First-principles data

LDA predicts that Ru2Ir3Co in No. 38 (+1% [100] uniaxial strain) has a net magnetic moment of 0.10 μB/atom.
MACE-MPA-0 (machine-learned potential) gives Co7Pd in P-6m2 a volume of 11.5 Å³/atom.